DFT results

ordered Hf₀.₅Ti₀.₅O₂ (P-42₁m), (100) facet, 7.0 Å thin film / DFT-LDA / EA: 5.29 eV
chalcopyrite zinc germanium phosphide (I-42d), (110) facet, 3.9 Å thin film / HSE03 / ionization potential (IP): 6.08 eV
VMnAlB2 (Amm2), (010) surface, 8.7 Å film / DFT (PBEsol) (remark: doubtful) / surface energy: 3.44 J m-2
PtPdSi₂ (Pmc2₁), (010) facet, 6.0 Å thin film / RPBE / WF: 4.58 eV